{"compound": "CaMo2O4", "space_group": "I41/amd", "method": "SCAN+rVV10", "E_f [eV/atom]": -2.28}
{"compound": "RhCo₂", "space_group": "Fd-3m, no. 227", "method": "MACE-MPA-0 (machine-learned potential)", "E_f [eV/atom]": 0.06}
{"compound": "MgGeSe3", "space_group": "Pnma", "method": "LDA", "remark": "doubtful: it includes the strain energy of another functional's geometry", "E_f [eV/atom]": -0.44}
{"compound": "Al₄Ge₄Te₃S", "space_group": "Pm, no. 6", "method": "PET-OMat-S+D3(BJ) (machine-learned potential)", "E_f [eV/atom]": -0.31}
{"compound": "AgCo₄Ni₃", "space_group": "C2/m, no. 12", "method": "PBEsol", "E_f [eV/atom]": 0.18}
{"compound": "B₂Al₄Sb₃As₃", "space_group": "P3m1, no. 156", "method": "PBEsol", "E_f [eV/atom]": 0.01}
{"compound": "Ru₆CoIr", "space_group": "Pm-3, no. 200", "method": "GAM", "remark": "doubtful: it includes the strain energy of another functional's geometry", "E_f [eV/atom]": 0.35}
{"compound": "Mg₂Y₂MnS₆", "space_group": "C2/m, no. 12", "method": "PBEsol", "E_f [eV/atom]": -1.56}